Computed values

DFT (PBEsol) gives the densely packed, square-faceted A step on the (111) facet of Co in Fm-3m, No. 225 (no reconstruction, monolayer-high, from the (335) vicinal surface with 7.8 Å wide terraces) a step relaxation energy per period (unrelaxed minus relaxed) of 29 meV, a number of extra broken bonds per step period relative to the terraces (2.94 Å cutoff) of 2, a repeat distance along the step of 2.45 angstrom and a h_step of 2.00 angstrom.